HSE06 + spin-orbit coupling run on orthorhombic AlSiP3 (Pnma, #62) finished: 600 K intrinsic carrier concentration = 9.7e+15 per cm³, 900 K intrinsic carrier concentration = 3e+17 per cm³
r2SCAN+rVV10 and r2SCAN run on tetragonal ordered CuGa0.5Al0.5Te2 (I-42m, #121) (remark: signs depend on the cell's orientation) finished: piezoelectric charge coefficient d14 = 1.9 pC/N, piezoelectric charge coefficient d36 = 2.1 pC/N
DFT (r2SCAN) run on tetragonal ordered Hg0.5Zn0.5S (I-42d, #122), T = 300 K finished: phonon frequency below which 50% of the heat is carried for a grain size of 100 nm = 48 cm-1, phonon frequency below which 90% of the heat is carried for a grain size of 100 nm = 133 cm-1
r2SCAN+U+rVV10 run on orthorhombic FeOCl (Pmmn, #59), T = 600 K finished: phonon frequency below which 50% of the heat is carried for a grain size of 100 nm = 86 cm-1, phonon frequency below which 90% of the heat is carried for a grain size of 100 nm = 349 cm-1